{"formula": "cubic Y2O3", "sg": "Ia-3", "case": "Hf on Y's site next to interstitial H, charge +1, spin 1/2, on the Y site with 6 O at a mean 2.28 Å, about C1 symmetry, nucleus: H with 6 O at 2.38 to 2.59 Å and 4 Y at 2.41 to 2.49 Å, part of the defect and with the most spin", "xc": "DD-PBE0 on HSE06 geometries", "remark": "this charge is never the stable one", "isotropic ¹H HFCC a_iso [MHz]": 1138, "¹H anisotropic hyperfine constant b (A∥ = a + 2b) [MHz]": 1.09, "site spin magnetisation (Voronoi-cell integration) [electrons]": 0.631}
{"formula": "quartz-type germanium oxide", "case": "pair made of Ge-site Al and interstitial H, charge +1, spin 1/2, about C1 symmetry, nucleus: H with 1 O at 0.99 Å, part of the defect, 3.78 Å from the atom with the most spin", "xc": "PBEsol on HSE06 geometries", "remark": "HSE06, which gave the structure, may spread the hole too far", "isotropic ¹H HFCC a_iso [MHz]": -0.24, "¹H anisotropic hyperfine constant b (A∥ = a + 2b) [MHz]": 0.94, "site spin magnetisation (Voronoi-cell integration) [electrons]": 0.000}
{"formula": "zinc blende boron nitride", "case": "pair made of B-site Mg and interstitial H, charge +1, spin 1/2, about Cs symmetry, nucleus: H with 1 N at 1.00 Å, part of the defect, 3.92 Å from the atom with the most spin", "xc": "DD-PBE0 on HSE06 geometries", "remark": "probably depends on the cell's size", "isotropic ¹H HFCC a_iso [MHz]": -0.97, "¹H anisotropic hyperfine constant b (A∥ = a + 2b) [MHz]": 0.70, "site spin magnetisation (Voronoi-cell integration) [electrons]": 0.000}
{"formula": "gallium(III) arsenide (GaAs)", "case": "pair made of As-site O and interstitial H, charge +1, spin 1/2, about Cs symmetry, nucleus: H with 1 O at 0.99 Å, part of the defect, 2.26 Å from the atom with the most spin", "xc": "HSE06", "remark": "this charge is never the stable one", "isotropic ¹H HFCC a_iso [MHz]": -14.7, "¹H anisotropic hyperfine constant b (A∥ = a + 2b) [MHz]": 20.1, "site spin magnetisation (Voronoi-cell integration) [electrons]": 0.230, "local s-channel spin population (PAW-sphere projection) [electrons]": -0.002, "p-orbital spin population in the atom's PAW sphere [electrons]": 0.013}